Sc2InAlN4 (space group C2/m); PET-OMAD-S (machine-learned potential); bulk modulus 204 GPa
LiO4I (space group I4_1/a); PBEsol+D3 (remark: doubtful: it relaxed to a cell whose proportions differ from the given one's by over 8%); bulk modulus 42 GPa
HgZnSnSe4 (space group I-4); PET-OMAD-S (machine-learned potential); bulk modulus 29 GPa
K6MnCl8 (space group Fm-3m); PET-OMat-S (machine-learned potential); bulk modulus 16 GPa